PBE+U predicts that Fe2Cr2O7 (C2/m) has a cell volume per atom of 12 Å³/atom.

DFT (PBEsol) gives cubic GdNiSb a cell volume per atom of 21 Å³/atom.

PET-MAD-S 1.6 (machine-learned potential) predicts that Ge5Si9 (R3m, #160) (-0.75% strain applied along the [0001] axis) has a cell volume per atom of 21 Å³/atom.

DFT (PBEsol) predicts that ZrVC2 (R-3m, #166) has a cell volume per atom of 11 Å³/atom.